harmonic transition-state theory on rev-vdW-DF2 predicts that Ir(hfac)(ads) → Ir(CF₃C(O)CC(CF₃)O)(ads) + H(ads) on Ir(100) (hfac: hexafluoroacetylacetonate) (remark: this method missed its lab check on barriers) has a log10 of the forward rate constant in s⁻¹ at 200 °C of 6.3, a log10 of the forward rate constant in s⁻¹ at 300 °C of 7.6, a log10 of the forward rate constant in s⁻¹ at 400 °C of 8.6 and a common logarithm of the rate constant of the back reaction in s⁻¹ per site, at 300 °C and unit coverages of 2.9.

harmonic transition-state theory on rev-vdW-DF2 predicts that the reaction Rh(acac)(cod)* + O* → Rh(cyclo[CCH2CH2CHCHCH2CH2CH])(acac)* + OH* on Rh(100) (acac: acetylacetonate, cod: 1,5-cyclooctadiene) (remark: this method missed its lab check on barriers) has a log10 of the forward rate constant in s⁻¹ at 200 °C, per site at unit coverages of 8.5, a log10 of the forward rate constant in s⁻¹ at 300 °C, per site at unit coverages of 9.2, a log10 of the forward rate constant in s⁻¹ at 400 °C, per site at unit coverages of 9.6 and a common logarithm of the rate constant of the back reaction in s⁻¹ per site, at 300 °C and unit coverages of 3.4.

harmonic transition-state theory on RPBE//rev-vdW-DF2 gives the reaction dmap* → CH3N(CH3)CH2C(CH3)O* + H* on Al/Cu-terminated θ-CuAl2(101) (dmap: 1-dimethylamino-2-propoxide) (remark: the barrier may be too low, as DFT didn't follow the whole path) a log10 of the forward rate constant in s⁻¹ at 200 °C of -2.7, a log10 of the forward rate constant in s⁻¹ at 300 °C of 0.1, a log10 of the forward rate constant in s⁻¹ at 400 °C of 2.1 and a common logarithm of the rate constant of the back reaction in s⁻¹ per site, at 300 °C and unit coverages of 6.8.

harmonic transition-state theory on RPBE//rev-vdW-DF2 predicts that the reaction H₂O* + O* → 2 OH* on Ru(101̄5) precovered with 8.9 O per nm² (simulation cell of 1.35 nm² in the surface plane) (remark: the layer rearranges into a higher form than its reference, and a lower one may exist; the search may have missed a lower arrangement of the layer) has a log10 of the forward rate constant in s⁻¹ at 200 °C, per site at unit coverages of 8.8, a log10 of the forward rate constant in s⁻¹ at 300 °C, per site at unit coverages of 9.5, a log10 of the forward rate constant in s⁻¹ at 400 °C, per site at unit coverages of 10.0 and a common logarithm of the rate constant of the back reaction in s⁻¹ per site, at 300 °C and unit coverages of 7.5.

harmonic transition-state theory on optB88-vdW//rev-vdW-DF2 gives the decomposition of chemisorbed or physisorbed Hf(NH)F to surface-bound Hf(NH) and F on Hf/N-terminated HfN(100) (remark: the same calculation in rev-vdW-DF2 missed its lab check on barriers) a log10 of the forward rate constant in s⁻¹ at 200 °C of -2.0, a log10 of the forward rate constant in s⁻¹ at 300 °C of 0.7, a log10 of the forward rate constant in s⁻¹ at 400 °C of 2.5 and a common logarithm of the rate constant of the back reaction in s⁻¹ per site, at 300 °C and unit coverages of 6.7.

harmonic transition-state theory on r²SCAN+rVV10//rev-vdW-DF2 gives the reaction Mo((CH3)3CN)2Cl2* → Mo((CH3)3CN)Cl2* + (CH3)3CN* on Mo(110) precovered with 11.4 Si per nm² (1.75 nm² cell) (remark: the same calculation in rev-vdW-DF2 missed its lab check on clean surfaces' barriers; the surface itself rearranges; an adsorbed state may be short-lived; the barrier may be too high, as the path starts above the reactants' lowest state; may be too fast, as any rise to the separated fragments isn't counted) a log10 of the forward rate constant in s⁻¹ at 200 °C of 3.1, a log10 of the forward rate constant in s⁻¹ at 300 °C of 4.8 and a log10 of the forward rate constant in s⁻¹ at 400 °C of 6.0.

harmonic transition-state theory on rev-vdW-DF2 predicts that the dissociation step cyclo[CH₂CH₂CHCHCH]_ads → CpH_ads + H_ads on the Ni₂Al₃(101̄1) slab terminated by Al (remark: this method missed its lab check on barriers) has a log10 of the forward rate constant in s⁻¹ at 200 °C of 2.7, a log10 of the forward rate constant in s⁻¹ at 300 °C of 4.5, a log10 of the forward rate constant in s⁻¹ at 400 °C of 5.9 and a common logarithm of the rate constant of the back reaction in s⁻¹ per site, at 300 °C and unit coverages of 3.3.

harmonic transition-state theory on rev-vdW-DF2 gives the reaction TiCp2* → Ti(Cp)* + (Cp)* on Si-terminated C49-TiSi2(021) (axes a < c < b) (remark: this method missed its lab check on barriers; the surface itself rearranges) a log10 of the forward rate constant in s⁻¹ at 200 °C of 5.9, a log10 of the forward rate constant in s⁻¹ at 300 °C of 7.3 and a log10 of the forward rate constant in s⁻¹ at 400 °C of 8.3.

harmonic transition-state theory on optB88-vdW//rev-vdW-DF2 gives the reaction Co(iPr-dad)2* → Co(CH3CH(CH3)NCHCNCH(CH3)CH3)(iPr-dad)* + H* on Si-terminated CoSi2(111) precovered with 6.1 H per nm² (1.49 nm² cell, iPr-dad: 1,4-diisopropyl-1,4-diazabutadiene) (remark: the same calculation in rev-vdW-DF2 missed its lab check on clean surfaces' barriers; may be too fast, as any rise to the separated fragments isn't counted) a log10 of the forward rate constant in s⁻¹ at 200 °C of 0.4, a log10 of the forward rate constant in s⁻¹ at 300 °C of 2.6 and a log10 of the forward rate constant in s⁻¹ at 400 °C of 4.1.

harmonic transition-state theory on optB88-vdW//rev-vdW-DF2 gives the reaction CHCHCH* → C2H2* + CH* on Ni/Si-terminated NiSi(010) (axes b < a < c) (remark: the same calculation in rev-vdW-DF2 missed its lab check on barriers; the barrier may be too low, as DFT didn't follow the whole path) a log10 of the forward rate constant in s⁻¹ at 200 °C of 3.5, a log10 of the forward rate constant in s⁻¹ at 300 °C of 5.2, a log10 of the forward rate constant in s⁻¹ at 400 °C of 6.4 and a common logarithm of the rate constant of the back reaction in s⁻¹ per site, at 300 °C and unit coverages of 3.2.

harmonic transition-state theory on rev-vdW-DF2 predicts that the reaction AlCl* + H* → Al* + HCl* on Al-terminated D023-ZrAl3(110) (remark: this method missed its lab check on barriers; only an estimate, as no saddle converged) has a log10 of the forward rate constant in s⁻¹ at 200 °C, per site at unit coverages of -5.3, a log10 of the forward rate constant in s⁻¹ at 300 °C, per site at unit coverages of -2.0, a log10 of the forward rate constant in s⁻¹ at 400 °C, per site at unit coverages of 0.4 and a common logarithm of the rate constant of the back reaction in s⁻¹ per site, at 300 °C and unit coverages of 10.1.

harmonic transition-state theory on RPBE//rev-vdW-DF2 predicts that the reaction Al(C2H5)(Cp)* → Al(Cp)* + C2H5* on Al-terminated NiAl(100) (remark: an adsorbate's ring lies on the surface, and has nearly left its metal) has a log10 of the forward rate constant in s⁻¹ at 200 °C of 2.2, a log10 of the forward rate constant in s⁻¹ at 300 °C of 3.9, a log10 of the forward rate constant in s⁻¹ at 400 °C of 5.2 and a common logarithm of the rate constant of the back reaction in s⁻¹ per site, at 300 °C and unit coverages of 1.9.